First-principles data

| Compound | Symmetry | Theory | Remark | Result |
|---|---|---|---|---|
| MgHg4S5 | I-4m2 | DFT-r2SCAN | - | calculated E_g^dir 0.383 eV |
| B4 In1 N5 | R3m | MACE-MPA-0 (machine-learned potential) | doubtful: it relaxed to a cell whose proportions differ from the given one's by over 8%; without LO-TO splitting | top zone-centre optical mode 1128 cm-1 |